Computed values

When As at the Sn position in L12 Pd3Sn (site fraction 1/8) is calculated with DFT (r2SCAN), the a is 3.993 Å, the average bond length at the dopant site (12 nearest neighbors) is 2.804 Å and the relative change in volume per atom is -0.679 %. We ran DFT (r2SCAN) on Ru2CoPtAl4 (space group Cmmm) and found that its a is 5.958 Å, its length of lattice vector b is 11.70 Å and its unit-cell edge length c is 3.006 Å. When tetragonal Cr2Fe5 (space group No. 139) is calculated with DFT (r2SCAN), the a is 2.850 Å, the unit-cell edge length c is 19.87 Å, the crystallographic density D_x is 7.888 g/cm3, the ⟨d_NN⟩ is 2.450 Å and the min. internuclear distance is 2.408 Å. We ran DFT (r2SCAN) on monoclinic AgAl (space group No. 11) and found that its a is 6.662 Å, its length of lattice vector b is 3.011 Å and its unit-cell edge length c is 6.738 Å. When Nb substituting for Ti in TbTi2Ga4 (space group I4/mmm) (1 in 8) is calculated with DFT (PBEsol), the a is 6.678 Å, the unit-cell edge length c is 5.389 Å, the average bond length at the dopant site (10 nearest neighbors) is 2.759 Å and the relative change in volume per atom is 0.307 %. When orthorhombic Pb4SnS3Se2 (space group No. 44) is calculated with DFT (r2SCAN), the a is 4.254 Å, the length of lattice vector b is 6.042 Å and the unit-cell edge length c is 21.32 Å. We ran DFT (r2SCAN) on BaNiGa2 (space group R-3m) and found that its a is 4.171 Å, its unit-cell edge length c is 18.03 Å, its crystallographic density D_x is 6.151 g/cm3, its ⟨d_NN⟩ is 2.713 Å and its min. internuclear distance is 2.466 Å. We ran DFT (r2SCAN) on Mo at the vanadium position in rhombohedral Zr2V3Ir (space group No. 166) (site fraction 1/12) and found that its a is 5.184 Å, its unit-cell edge length c is 12.85 Å, its average bond length at the dopant site (6 nearest neighbors) is 2.618 Å and its relative change in volume per atom is 0.616 %. When hexagonal vanadium disulfide (space group No. 186) is calculated with r2SCAN+rVV10, the a is 3.179 Å and the unit-cell edge length c is 11.83 Å. We ran DFT (PBEsol) on SrLi2AlSe4 (space group I222) and found that its a is 6.944 Å, its length of lattice vector b is 6.947 Å, its unit-cell edge length c is 7.668 Å, its crystallographic density D_x is 3.989 g/cm3, its ⟨d_NN⟩ is 2.530 Å and its average bond length from Li to its 5 closest atoms is 2.828 Å. When Se substituting for Si in BaSi2 (space group P4332) (1 in 32) is calculated with DFT (PBEsol), the a is 6.681 Å, the average bond length at the dopant site (3 nearest neighbors) is 2.666 Å and the relative change in volume per atom is 0.997 %. When Te at the S position in rhombohedral RbTlS2O8 (space group No. 155) (site fraction 1/8) is calculated with DFT (r2SCAN), the a is 4.944 Å, the unit-cell edge length c is 26.60 Å, the average bond length at the dopant site (4 nearest neighbors) is 1.819 Å and the relative change in volume per atom is 4.318 %.